First-principles data

Q: What does r2SCAN with half a core hole give for an O atom (neighbours Zn at 2.00 Å (which has 4 O), In at 2.14 Å (5 O), In at 2.15 Å (5 O), In at 2.36 Å (6 O)) in amorphous In-Ga-Zn-O (In:Ga:Zn = 4:1:1) (quenched structure 6, no defects, broadening of 1 eV, energy axis shifted so the ZnO peak matches experiment) (remark: such values missed their lab check; a learned potential made the glass)?
A: The leading-edge position of the O K-edge XAS at σ_abs = 0.25 Mb is 531.69 eV, the center of mass of the O K-edge XAS spectrum between 528 and 548 eV is 538.10 eV, the position of the 1st of 2 absorption peaks at the O K edge is 534.4 eV and the O K-edge absorption peak energy (2nd of 2 peaks) is 538.7 eV.

Q: What does r2SCAN with a full core hole give for an O atom (neighbours Zn at 1.90 Å (which has 4 O), Zn at 1.92 Å (4 O), Zn at 2.00 Å (3 O), Zn at 2.00 Å (4 O); 2.61 Å from the defect) at an O vacancy (charge 0; the missing O was bonded to 4 Zn; nearest metals Zn at 1.6 Å, Zn at 1.7 Å, Zn at 1.8 Å, Zn at 2.5 Å and In at 3.0 Å) in amorphous ternary oxide containing indium and zinc in a mole ratio of 1 to 5 (broadening width 1 eV, energies corrected to reproduce the experimental peak in ZnO) (remark: such values missed their lab check; a learned potential made the glass; it may ionize in a larger cell)?
A: The leading-edge position of the O K-edge XAS at σ_abs = 0.25 Mb is 532.06 eV, the center of mass of the O K-edge XAS spectrum between 528 and 548 eV is 538.72 eV, the position of the 1st of 3 absorption peaks at the O K edge is 533.8 eV, the O K-edge absorption peak energy (2nd of 3 peaks) is 538.2 eV and the O K-edge XAS peak energy E_peak (3rd of 3) is 545.7 eV.

Task: estimate the LAK with a full core hole on r2SCAN geometries result for an O atom (neighbours In at 2.02 Å (which has 5 O), In at 2.08 Å (5 O), In at 2.12 Å (6 O)) in amorphous In-Ga-Zn-O (In:Ga:Zn = 10:1:1) (quenched structure 7, no defects, broadening of 1 eV, energy axis shifted so the ZnO peak matches experiment) (remark: such values missed their lab check; a learned potential made the glass).
Answer: leading-edge position of the O K-edge XAS at σ_abs = 0.25 Mb 531.25 eV, center of mass of the O K-edge XAS spectrum between 528 and 548 eV 538.20 eV, position of the 1st of 2 absorption peaks at the O K edge 533.6 eV and O K-edge absorption peak energy (2nd of 2 peaks) 536.4 eV

Q: What does LAK with a full core hole on r2SCAN geometries give for an O atom (neighbours Ga at 1.88 Å (which has 4 O), Ga at 1.91 Å (4 O), Zn at 1.91 Å (3 O); 2.35 Å from the defect) at an O vacancy (charge +2; the missing O was bonded to 1 Ga and 3 Zn; nearest metals Ga at 2.1 Å, Zn at 2.2 Å, Zn at 2.3 Å, Zn at 2.4 Å and Zn at 3.7 Å) in amorphous ternary oxide containing gallium and zinc in a mole ratio of 1 to 1 (broadening width 1 eV, energies corrected to reproduce the experimental peak in ZnO) (remark: such values missed their lab check; a learned potential made the glass)?
A: The leading-edge position of the O K-edge XAS at σ_abs = 0.25 Mb is 531.98 eV, the center of mass of the O K-edge XAS spectrum between 528 and 548 eV is 538.63 eV, the position of the 1st of 5 absorption peaks at the O K edge is 533.3 eV, the O K-edge absorption peak energy (2nd of 5 peaks) is 536.2 eV, the O K-edge XAS peak energy E_peak (3rd of 5) is 538.9 eV and the photon energy of the 4th of 5 absorption maxima at the oxygen K edge is 542.6 eV.

Task: estimate the r2SCAN with half a core hole result for an O atom (of a hydroxyl; neighbours Ga at 1.89 Å (which has 5 O), In at 2.10 Å (6 O), Zn at 2.27 Å (5 O); H at 0.990 Å; 0.99 Å from the defect) at interstitial H (charge +1; as a hydroxyl; nearest metals Ga at 2.4 Å, Ga at 2.5 Å, Ga at 2.6 Å, In at 2.8 Å and Zn at 2.8 Å) in amorphous In-Ga-Zn-O (In:Ga:Zn = 2:3:1) (broadening width 1 eV, energies corrected to reproduce the experimental peak in ZnO) (remark: such values missed their lab check; a learned potential made the glass).
Answer: leading-edge position of the O K-edge XAS at σ_abs = 0.25 Mb 533.86 eV, center of mass of the O K-edge XAS spectrum between 528 and 548 eV 540.73 eV, position of the 1st of 3 absorption peaks at the O K edge 536.1 eV, O K-edge absorption peak energy (2nd of 3 peaks) 540.2 eV and O K-edge XAS peak energy E_peak (3rd of 3) 546.3 eV

Task: estimate the LAK with a full core hole on r2SCAN geometries result for an O atom (neighbours Ga at 1.86 Å (which has 4 O), In at 2.09 Å (5 O), In at 2.22 Å (5 O); 2.57 Å from the defect) at an O vacancy (charge 0; the missing O was bonded to 3 In and 1 Ga; nearest metals Ga at 1.6 Å, In at 2.0 Å, In at 2.3 Å, In at 2.7 Å and Ga at 3.4 Å) in amorphous ternary oxide containing indium and gallium in a mole ratio of 3 to 1 (broadening width 1 eV, energies corrected to reproduce the experimental peak in ZnO) (remark: such values missed their lab check; a learned potential made the glass; it may ionize in a larger cell).
Answer: leading-edge position of the O K-edge XAS at σ_abs = 0.25 Mb 531.34 eV, center of mass of the O K-edge XAS spectrum between 528 and 548 eV 537.94 eV, position of the 1st of 3 absorption peaks at the O K edge 534.0 eV, O K-edge absorption peak energy (2nd of 3 peaks) 536.5 eV and O K-edge XAS peak energy E_peak (3rd of 3) 540.5 eV

Q: What does r2SCAN with half a core hole give for an O atom (neighbours Ga at 1.95 Å (which has 5 O), Zn at 2.02 Å (5 O), Zn at 2.04 Å (4 O), In at 2.25 Å (5 O)) in InGaZnO4 quenched into the amorphous state at 270 K ps⁻¹ (quenched structure 5, no defects, broadening of 1 eV, energy axis shifted so the ZnO peak matches experiment) (remark: such values missed their lab check; a learned potential made the glass)?
A: The leading-edge position of the O K-edge XAS at σ_abs = 0.25 Mb is 531.72 eV, the center of mass of the O K-edge XAS spectrum between 528 and 548 eV is 538.96 eV, the position of the 1st of 3 absorption peaks at the O K edge is 534.1 eV, the O K-edge absorption peak energy (2nd of 3 peaks) is 538.9 eV and the O K-edge XAS peak energy E_peak (3rd of 3) is 541.6 eV.

Task: estimate the LAK with a full core hole on r2SCAN geometries result for an O atom (neighbours In at 2.06 Å (which has 4 O), In at 2.06 Å (5 O), In at 2.12 Å (6 O)) in amorphous ternary oxide containing indium and gallium in a mole ratio of 2 to 1 (quenched structure 7, no defects, broadening of 1 eV, energy axis shifted so the ZnO peak matches experiment) (remark: such values missed their lab check; a learned potential made the glass).
Answer: leading-edge position of the O K-edge XAS at σ_abs = 0.25 Mb 531.20 eV, center of mass of the O K-edge XAS spectrum between 528 and 548 eV 538.37 eV, position of the 1st of 4 absorption peaks at the O K edge 532.4 eV, O K-edge absorption peak energy (2nd of 4 peaks) 535.0 eV, O K-edge XAS peak energy E_peak (3rd of 4) 537.9 eV and photon energy of the 4th of 4 absorption maxima at the oxygen K edge 545.8 eV

Task: estimate the r2SCAN with half a core hole result for an O atom (of a hydroxyl; neighbours Ga at 2.04 Å (which has 5 O), Zn at 2.08 Å (4 O); H at 0.979 Å; 0.98 Å from the defect) at interstitial H (charge +1; as a hydroxyl; nearest metals Ga at 2.4 Å, Zn at 2.5 Å, Zn at 2.6 Å, Zn at 2.8 Å and Ga at 2.9 Å) in amorphous ternary oxide containing gallium and zinc in a mole ratio of 1 to 2 (broadening width 1 eV, energies corrected to reproduce the experimental peak in ZnO) (remark: such values missed their lab check; a learned potential made the glass; includes a lasting rearrangement of the glass).
Answer: leading-edge position of the O K-edge XAS at σ_abs = 0.25 Mb 533.58 eV, center of mass of the O K-edge XAS spectrum between 528 and 548 eV 539.91 eV, position of the 1st of 2 absorption peaks at the O K edge 535.1 eV and O K-edge absorption peak energy (2nd of 2 peaks) 539.2 eV

Q: What does LAK with a full core hole on r2SCAN geometries give for an O atom (neighbours Ga at 1.81 Å (which has 4 O), Ga at 1.95 Å (5 O), In at 2.22 Å (6 O); 2.66 Å from the defect) at an O vacancy (charge 0; the missing O was bonded to 1 In and 3 Ga; nearest metals Ga at 1.6 Å, Ga at 1.7 Å, Ga at 2.3 Å, In at 2.7 Å and Ga at 3.2 Å) in amorphous ternary oxide containing indium and gallium in a mole ratio of 1 to 2 (broadening width 1 eV, energies corrected to reproduce the experimental peak in ZnO) (remark: such values missed their lab check; a learned potential made the glass)?
A: The leading-edge position of the O K-edge XAS at σ_abs = 0.25 Mb is 531.84 eV, the center of mass of the O K-edge XAS spectrum between 528 and 548 eV is 538.67 eV, the position of the 1st of 4 absorption peaks at the O K edge is 534.4 eV, the O K-edge absorption peak energy (2nd of 4 peaks) is 536.2 eV, the O K-edge XAS peak energy E_peak (3rd of 4) is 539.0 eV and the photon energy of the 4th of 4 absorption maxima at the oxygen K edge is 543.4 eV.

Q: What does r2SCAN with half a core hole give for the mean spectrum of 8 random O atoms in amorphous In-Zn oxide (In:Zn = 5:1) (defect-free, quenched sample 4, 1 eV broadening, energy scale calibrated to ZnO's measured peak) (remark: such values missed their lab check; a learned potential made the glass)?
A: The leading-edge position of the O K-edge XAS at σ_abs = 0.25 Mb is 531.22 eV, the center of mass of the O K-edge XAS spectrum between 528 and 548 eV is 538.25 eV, the position of the 1st of 2 absorption peaks at the O K edge is 533.4 eV and the O K-edge absorption peak energy (2nd of 2 peaks) is 538.4 eV.

Task: estimate the r2SCAN with half a core hole result for an O atom (neighbours Ga at 1.80 Å (which has 4 O), Zn at 1.87 Å (4 O), Zn at 1.99 Å (3 O)) in amorphous In-Ga-Zn-O (In:Ga:Zn = 1:3:2) (quenched structure 8, no defects, broadening of 1 eV, energy axis shifted so the ZnO peak matches experiment) (remark: such values missed their lab check; a learned potential made the glass).
Answer: leading-edge position of the O K-edge XAS at σ_abs = 0.25 Mb 532.48 eV, center of mass of the O K-edge XAS spectrum between 528 and 548 eV 539.07 eV, position of the 1st of 3 absorption peaks at the O K edge 535.1 eV, O K-edge absorption peak energy (2nd of 3 peaks) 537.2 eV and O K-edge XAS peak energy E_peak (3rd of 3) 544.6 eV